Crystal	Case	Theory	Remark	net areal density of Mo atoms added per cycle at 400 °C [atoms/nm²]
molybdenum thermal ALD on Mo(110), precursor MoCl4, second reactant NH3, third reactant H2	doses: 10 Pa for 2 s then 100 Pa for 10 s then 100 Pa for 10 s, with 5 s purges	a mean-field microkinetic model on r2SCAN+rVV10//rev-vdW-DF2 (worse than guessing on published processes)	this model missed its lab check; no growth of Mo, with solid MoN favoured; that may be false, as this functional puts deposition too far uphill; the outcome rests on a by-product's vapour pressure, which is very unsure	0.064